Calculated properties

We ran r2SCAN+rVV10 on Hg3SbI2Cl (No. 6) and found that its enthalpy of formation is -0.3 eV atom⁻¹.